Computed values

Formula  Symmetry  System  Method  Remark  Result
TiV2Sn  P42/mmc  Nb substituting for Ti, 12.5% Nb  OFR2  doubtful: the cells may differ in a second way, such as a distortion that only some of them made, so their differences needn't come from the stated change  electronic density of states near the Fermi level (within about 0.4 eV) 1.340 states/eV per atom
FeRh2S4  Fd-3m  -  LDA  -  electronic density of states near the Fermi level (within about 0.4 eV) 0.531 states/eV per atom
Hf3V2Ge3  P6_3/mcm, No. 193  -  HSE  -  electronic density of states near the Fermi level (within about 0.4 eV) 0.414 states/eV per atom
Mo5B2P  Fmmm, No. 69  C on the B site, 1-in-8 replacement  GGA-PBEsol  -  electronic density of states near the Fermi level (within about 0.4 eV) 0.649 states/eV per atom
Mg3Ga  Pmmn, No. 59  Hg on the Ga site, 1-in-8 replacement  LDA  -  electronic density of states near the Fermi level (within about 0.4 eV) 0.364 states/eV per atom
Mo5RuPtAl  Pmm2, No. 25  Pd on the Pt site, 1-in-4 replacement  r²SCAN  -  electronic density of states near the Fermi level (within about 0.4 eV) 0.584 states/eV per atom
CaY2SnN  P4/mmm, No. 123  -  r²SCAN  -  electronic density of states near the Fermi level (within about 0.4 eV) 0.392 states/eV per atom
Gd2Au2Sn  P4/mbm  Bi substituting for Sn, 1 in 6  GGA-PBEsol  -  electronic density of states near the Fermi level (within about 0.4 eV) 1.055 states/eV per atom; degree of spin polarisation around EF -53.58 %; total magnetic moment per cell 84.79 Bohr magnetons; largest on-site spin moment 6.964 Bohr magnetons
Zr6MnSi2  P-62m  Bi substituting for Si, 25% Bi  r²SCAN  -  electronic density of states near the Fermi level (within about 0.4 eV) 1.016 states/eV per atom
IrPtCuAl  F-43m  neutral Ir vacancy, 32-atom cell  BEEF-vdW  -  electronic density of states near the Fermi level (within about 0.4 eV) 0.415 states/eV per atom
TaWCr2  P4/mmm, No. 123  -  r²SCAN  -  electronic density of states near the Fermi level (within about 0.4 eV) 0.600 states/eV per atom
MgY2CoC  P4/mmm  Pd substituting for Co, 25% Pd  GGA-PBEsol  -  electronic density of states near the Fermi level (within about 0.4 eV) 0.655 states/eV per atom